Simulation summary

HSE06 ΔSCF on r2SCAN geometries run on Ga2O3 (amorphous), Ga atom (neighbours O at 1.82, 1.83, 1.98, 2.01 and 2.22 Å; nearest metal Ga at 2.82 Å; 2.66 Å from the defect) at an O vacancy (charge +2; the missing O was bonded to 3 Ga; nearest metals Ga at 2.4 Å, Ga at 2.7 Å, Ga at 2.8 Å, Ga at 3.0 Å and Ga at 3.0 Å) (remark: not checked against measurements; a learned potential made the glass; without the cell's charged background, about 0.2 eV higher per unit of positive charge) finished: EB(Ga 2p) − ⟨EB(Ga 2p, defect-free film)⟩ = 0.30 eV